Calculations on aluminum hafnium oxynitride glass (Hf/(Al+Hf) = 0.31, N/(N+O) = 0.2) with r2SCAN+rVV10 (remark: a learned potential made the glass) yield an average Born effective charge of Al of 2.83 e, an average Born effective charge of Hf of 4.52 e, an average Born effective charge of N of -2.53 e and an average Born effective charge of O of -2.15 e.

With r2SCAN+rVV10, we obtain for Si0.52Al0.3Y0.18O1.76 glass (remark: a learned potential made the glass) an average Born effective charge of Al of 2.76 e, an average Born effective charge of O of -1.79 e, an average Born effective charge of Si of 3.23 e and an average Born effective charge of Y of 3.60 e.